Computed values

CaIn2Al2 intermetallic in Imm2 | PBEsol | density: 4.494 g/cm3 | mean nearest-neighbor separation: 2.817 Å | a: 4.507 Å | cell parameter along the b axis: 4.583 Å | unit-cell edge length c: 11.58 Å | average distance from the Ca site to its 16 nearest neighbors: 3.575 Å
Tl2BrCl in P4/mmm | PBEsol | density: 7.656 g/cm3 | mean nearest-neighbor separation: 3.330 Å | a: 5.432 Å | unit-cell edge length c: 3.852 Å | average distance from the Tl site to its 8 nearest neighbors: 3.330 Å
Mg14SiPb in Amm2 | PBE | density: 2.639 g/cm3 | mean nearest-neighbor separation: 3.083 Å | a: 10.12 Å | cell parameter along the b axis: 6.595 Å | unit-cell edge length c: 10.85 Å | average distance from the Pb site to its 12 nearest neighbors: 3.181 Å
Te8O in C2 | PBEsol | density: 6.592 g/cm3 | mean nearest-neighbor separation: 2.614 Å | a: 7.396 Å | cell parameter along the b axis: 4.298 Å | unit-cell edge length c: 16.43 Å | lattice angle β of the conventional cell: 91.08 degrees